When K2NiF4-type dicalcium silicate (+2% biaxial strain in the (100) plane, other dimensions held) is calculated with BEEF-vdW (remark: without LO-TO splitting), the top optical phonon is 669 cm-1. When Pb3Si5 (lead silicide) (R3m, rhombohedral) is calculated with DFT (r2SCAN) (remark: without LO-TO splitting), the top optical phonon is 445 cm-1. We ran DFT (r2SCAN) on ScTiFe4 intermetallic (F-43m, cubic) (remark: doubtful; without LO-TO splitting) and found that its top optical phonon is 365 cm-1. We ran GFN1-xTB (tight binding) on B2NP (P3m1, trigonal) (+2% biaxial strain in the (10-10) plane) (remark: without LO-TO splitting) and found that its top optical phonon is 900 cm-1.